Calculations on AgHMg2 (space group I-4m2) with DFT-r2SCAN yield a volumetric mass density of 4.25 g/cm³, a signed distance to the hull of all other phases (positive above) of 149 meV atom⁻¹, a crystal binding energy relative to isolated atoms of 2.22 eV/atom and a density of states at the Fermi energy of 0.18 per eV per atom.